First-principles data

When a (111)-oriented surface of L12 FeNi$_3$ in Pm$\bar{3}$m, #221 (6.0-Å-thick slab) is calculated with CHGNet 0.3.0 (machine-learned potential), the surface energy is 1.37 J/m².
We ran optB86b-vdW on a (11$\bar{2}$0)-oriented surface of CuPt-ordered GaInSb$_2$ (8.9-Å-thick slab) (remark: doubtful: it includes the strain energy of another functional's geometry) and found that its surface energy is 0.51 J/m².
We ran PBEsol on a (010)-oriented surface of Bi$_2$Sb$_2$SeTe$_5$ in Cm, #8 (4.3-Å-thick slab) and found that its surface energy is 0.28 J/m².
We ran r2SCAN+D3(BJ)+SOC on the (110) surface of GaTaO4 in I41/amd (9.1 Å film) (remark: doubtful: it includes the strain energy of another functional's geometry) and found that its surface energy is 1.26 J/m².